Al₃PdHf₂ (space group P6₃/mmc, No. 194), tin-for-aluminum substitution (Sn_Al), substituted fraction x = 1/18 by HISS => mean density of states in a window of roughly ±0.4 eV centred on EF 0.553 states/eV per atom
ScYN₂ (space group C2/m, No. 12), (010) surface, 14.9 Å thick film by PBEsol => E_vac − EF 2.9 eV
sphalerite zinc telluride, vanadium-for-zinc substitution, with 6.25% vanadium by PBEsol+DMFT => max. long-lived d moment (PM state) 2.953 μB, largest equal-time local magnetic moment of any d shell 3.077 μB
Y₂Mg₃ (space group P4/mmm, No. 123) by PBEsol => formation energy per atom -0.1 eV per atom
PdCu₄O₈ (space group F4̄3m, No. 216) by r²SCAN => average volume per atom 11 Å³/atom
NiAl5 (space group P4/mmm), (110) surface, 7.9 Å film by EAM (force field) => surface formation energy 1.2 J m-2
ZnPbTe₂ (space group R3m, No. 160), 2D sheet, 2-layer by sX-LDA => calculated lowest direct bandgap 1.403 eV
Co4CuSe8 (space group F-43m) by PBEsol (remark: without LO-TO splitting) => ω_max(Γ) 276 1/cm
Zn₃Pt₂Rh (space group P4/mmm, No. 123) by r2SCAN+SOC => average volume per atom 14 Å³/atom
BiRhBaO₆ (space group P312, No. 149) by PBEsol => average volume per atom 16 Å³/atom
Ti2FePt (space group P4/mmm), (110) surface, 4.0 Å film by PBEsol => E_vac − EF 4.4 eV
SnInCu (space group P4₂/mmc, No. 131) by r²SCAN => cell length a 4.476 Å, lattice parameter c 6.405 Å, density 7.689 g cm⁻³, average nearest-neighbor distance 2.752 Å, minimum atomic pair distance r_min 2.752 Å
ZrCu₄S₄ (space group I4̄2m, No. 121), (001) surface, 16.0 Å thick film by HSE06 => ionisation energy 6.6 eV
AlCuBaSi₂ (space group I4̄m2, No. 119) by r²SCAN => cell length a 4.387 Å, lattice parameter c 10.31 Å
Cr₂NbHf₂N₅ (space group R3m, No. 160), carbon-for-nitrogen substitution (C_N) (next to 3 Hf and 3 Nb), substituted fraction x = 1/20 by PBEsol+DMFT => max. long-lived d moment (PM state) 2.736 μB, largest equal-time local magnetic moment of any d shell 2.991 μB
ThCs₂H₂S₄ (space group P1̄, No. 2), (110) surface, 9.8 Å thick film by HSE12s => calculated lowest direct bandgap 3.578 eV